| Compound | Symmetry | Theory | Volume per atom [Å^3/atom] |
|---|---|---|---|
| TlYbZnCl7 | P-1 | r2SCAN | 29.6 |